First-principles data

compound	functional	remark	result
TiGa3(112) (I4/mmm)/Sb2Te3(0001) (R-3m)	r²SCAN+rVV10	this method failed a lab check: work of separation	work of separation 0.78 J m⁻²
Sb2Te2Se(0001) (R-3m)/Cd2GeAs4(100) (Pnma)	r²SCAN+rVV10	-	work of separation 0.33 J m⁻²; shortest nearest-neighbor distance across the interface 2.69 Å; interface dipole potential -0.49 eV
NbC(100) (Fm-3m)/CuGaSe2(110) (I-42d)	r²SCAN+rVV10	this method failed a lab check: work of separation	work of separation 0.75 J m⁻²
HfSi(110) (Pnma)/Gd2O3(110) (Ia-3)	r²SCAN+rVV10	this method failed a lab check: work of separation	work of separation 1.79 J m⁻²
Pnma GeSe(100) on P63/mmc LiO(10-10)	r²SCAN+rVV10	-	work of separation 0.27 J m⁻²; shortest nearest-neighbor distance across the interface 2.61 Å; interface dipole potential 0.34 eV
Hf(10-11) (P6_3/mmc)/Pd2Si(11-21) (P-62m)	r²SCAN+rVV10	-	work of separation 4.11 J m⁻²; shortest nearest-neighbor distance across the interface 2.69 Å; ΔΦ (Hf relative to Pd2Si) -0.99 eV
Nb2O5(100) (B-type pentoxide type) covered by Au(001)	r²SCAN+rVV10	this method failed a lab check: a work of adhesion's change between two substrates	work of separation 0.64 J m⁻²; metal–substrate work of adhesion W_a (not exceeding 2σ_metal) 0.64 J m⁻²; θ_c 123 degrees
Pm-3m YPt3(111) on P-3m1 SnS2(0001)	r²SCAN+rVV10	this method failed a lab check: work of separation	work of separation 1.39 J m⁻²
Fm-3m Co2MnSi(110) on P-4m2 Si3Ge(112) [diamond structure (110)]	r²SCAN+rVV10	this method failed a lab check: work of separation	work of separation 3.47 J m⁻²
I4/mmm MoSi2(001) on I-42d MgGeP2(110)	r²SCAN+rVV10	this method failed a lab check: work of separation	work of separation 1.60 J m⁻²
Im-3m Cr(100) on Pnma BaCl2(100)	r²SCAN+rVV10	this method failed a lab check: work of separation	work of separation 0.71 J m⁻²
Pm-3n W(110) on Fm-3m NdSe(100)	r²SCAN+rVV10	-	work of separation 2.31 J m⁻²; shortest nearest-neighbor distance across the interface 2.63 Å; ΔΦ (W relative to NdSe) 2.16 eV
Pnma CaSnO3(010) on Cmcm BaZnOS(010)	r²SCAN+rVV10	-	work of separation 0.76 J m⁻²; shortest nearest-neighbor distance across the interface 2.61 Å; interface dipole potential 0.76 eV
WSi2(101) (I4/mmm)/Ba2ZrO4(001) (I4/mmm)	r²SCAN+rVV10	this method failed a lab check: work of separation	work of separation 1.35 J m⁻²
Fd-3m Si(110) on F-43m ZnS(110)	r²SCAN+rVV10	-	work of separation 2.12 J m⁻²; distance between the closest film and substrate atoms 2.24 Å; interface dipole energy 0.33 eV
Mo2B(211) (I4/mcm)/SrMg(100) (Pm-3m)	r²SCAN+rVV10	-	work of separation 2.67 J m⁻²; shortest nearest-neighbor distance across the interface 2.36 Å; ΔΦ (Mo2B relative to SrMg) 1.32 eV
IrGe4(0001) (P3_121)/CrCl3(0001) (R-3)	r²SCAN+rVV10	this method failed a lab check: work of separation	work of separation 0.25 J m⁻²
bilayer of NaSnPO3F(OH)	r²SCAN+rVV10	-	work of separation 0.566 J m⁻²; interfacial shear stiffness 30.8 GPa/nm; interlayer gap between outermost atomic planes 0.217 Å
YSi2(11-20) (P6/mmm)/HfRu(111) (Pm-3m)	r²SCAN+rVV10	-	work of separation 3.94 J m⁻²; shortest nearest-neighbor distance across the interface 2.37 Å; ΔΦ (YSi2 relative to HfRu) -0.39 eV
GaP(110) (F-43m)/CuGaSe2(110) (I-42d)	r²SCAN+rVV10	-	work of separation 1.56 J m⁻²; distance between the closest film and substrate atoms 2.21 Å; interface dipole energy 0.01 eV
SrTiO3(110) (Pm-3m)/InGaSb2(100) (P-4m2) [zincblende (110)]	r²SCAN+rVV10	-	work of separation 0.55 J m⁻²; shortest nearest-neighbor distance across the interface 1.90 Å; interface dipole potential -0.43 eV
MoC(10-11) (P-6m2)/BaMg2Sb2(10-11) (P-3m1)	r²SCAN+rVV10	this method failed a lab check: work of separation	work of separation 1.44 J m⁻²
K2O(110) (Fm-3m)/BP(110) (F-43m)	r²SCAN+rVV10	-	work of separation 0.99 J m⁻²; shortest nearest-neighbor distance across the interface 1.62 Å; interface dipole potential -4.91 eV
Fm-3m TaC(100) on R-3m Ge4As2Te7(0001)	r²SCAN+rVV10	this method failed a lab check: work of separation	work of separation 0.72 J m⁻²